First-principles data

DFT-PBEsol gives orthorhombic Ti2SnBaO6 (space group Imm2, orthorhombic) an electron effective mass of 0.89 m_0. DFT-PBEsol predicts that orthorhombic Sn3GeSi2N8 (space group Imm2, orthorhombic) (applied [001]–[010] shear of +3.38%) has an electron effective mass of 0.18 m_0. GLLB-SC predicts that rhombohedral HfLi8O6 (space group R-3, rhombohedral) has an electron effective mass of 0.67 m_0. DFT-PBE predicts that orthorhombic SnGeSi2O8 (space group Imm2, orthorhombic) (external pressure of 15 GPa) has an electron effective mass of 0.34 m_0. WC predicts that orthorhombic Zn3HgS2Se2 (space group Amm2, orthorhombic) (ε_biax = +2% in the (010) plane) has an electron effective mass of 0.08 m_0. r²SCAN+rVV10 gives hexagonal WMoS2Se2 (space group P-6m2, hexagonal) an electron effective mass of 0.49 m_0. r²SCAN+rVV10 predicts that orthorhombic H2SeO4 (space group P2_12_12_1, orthorhombic) (uniaxial [010] strain of +1%, laterally clamped) has an electron effective mass of 0.61 m_0. DFT (LDA) gives PbGeO2 (space group Cm) an electron effective mass of 0.37 m_0. DFT-PBEsol gives rhombohedral WBa3O6 (space group R-3, rhombohedral) an electron effective mass of 1.01 m_0. DFT-PBEsol predicts that hexagonal ScAuO2 (space group P6_3/mmc, hexagonal) (ε_biax = +1.5% in the (0001) plane) (remark: doubtful) has an electron effective mass of 0.70 m_0. PBE+D3(BJ) gives trigonal Al4Se3S (space group P3m1, trigonal) an electron effective mass of 0.68 m_0. PBE+D3(BJ) gives a free-standing 2D crystal of CdI2 an electron effective mass of 0.70 m_0.